Computed values

compound  symmetry  theory  volume per atom [Å³/atom]
Ba2Ca3Al3Ge4 (barium calcium aluminum germanide)  P-62m, no. 189  DFT-r2SCAN  27.6
K4Ac3NpTe8 (potassium actinium neptunium telluride)  R-3m, no. 166  r2SCAN+rVV10  39.8
Sr2NpS4 (strontium neptunium sulfide)  Pbam, no. 55  r2SCAN+rVV10  26.4
CaRu2PN  Cmcm, no. 63  DFT-r2SCAN  14.3